crystal  symmetry  case  theory  V/N [Å³ per atom]
ZnGa2SeSTe2  P1, #1  under biaxial strain of -1% in the (100) plane  MACE-MPA-0+D3(BJ) (machine-learned potential)  26
ZrTiCl4F2  I4/mmm  -  GGA-PBEsol  24
NaYAs2O7  C2  -  GGA-PBEsol  14
SnGe  Imm2  -  PET-MAD-S 1.6+D3(BJ) (machine-learned potential)  29